Calculated properties

trigonal Li6OTe2 (P-3m1) | TASK | electron band mass: 0.61 m0